Computed values

According to r2SCAN+rVV10, CsTaF₆ (space group R3̄) (remark: without LO-TO splitting) has a maximum zone-center phonon frequency (no LO-TO splitting) of 686 cm-1.
According to r2SCAN+rVV10, K2CuGaP2 (space group Pnma) has a computed Kane energy EP of the lowest direct interband transition of 0.00 eV.
According to HSE, LiAlBr₄ (space group P2₁/m) has a computed energy gap of 5.63 eV.
According to r²SCAN, CaTiF₆ (space group R3̄) has a calculated density of 2.57 g/cm^3 and a cohesive energy of 5.42 eV atom⁻¹.
At the Boltzmann equation in r2SCAN, with Be's mass set to 24.3 level, BeRh2O4 (space group Fd-3m) (temperature: 300, grain: 20, mass of: Be, mass: 24.3) shows an average lattice thermal conductivity at 300 K (BTE, r2SCAN) with the atomic mass of one element changed of 33.96 W/(m·K), a largest eigenvalue of κ_lat (r2SCAN, phonon BTE, T = 300 K, one element's mass altered) of 33.96 W/(m·K), a lowest directional κL at 300 K (r2SCAN, phonon BTE, mass of one element altered) of 33.96 W/(m·K), a lattice thermal conductivity anisotropy κ_max/κ_min at 300 K with one element's mass changed (BTE, r2SCAN) of 1.00, a r2SCAN BTE isotope-pure κph at T = 300 K, averaged over directions, with one element assigned a different mass of 33.99 W/(m·K) and a mean relative phonon linewidth at 300 K (BTE, r2SCAN, one element's mass changed) of 1.0 %.
According to r2SCAN+rVV10, NbS₂Br₂ (space group C2/m) has a hole effective mass in the heaviest direction of 10.1 m_e, a separation ΔE between the top valence band and the next lower band at the hole band edge of 1.07 eV, a closest approach in energy of the next band to the lowest conduction band in the vicinity of the CBM of 0.49 eV, a smallest separation ΔE_min to the next band for near-edge hole states of 0.73 eV, an energy of the lowest opposite-spin conduction state above the conduction band minimum of 0.00 eV and a splitting between the spin-up and spin-down valence band maxima of 0.00 eV.
According to HSE, BaTiWO₆ (space group P312) has a computed energy gap of 4.59 eV.
At the r2SCAN+rVV10 level, Y6C3I7 (space group Cm) shows a formation energy from the elements of -1.24 eV atom⁻¹.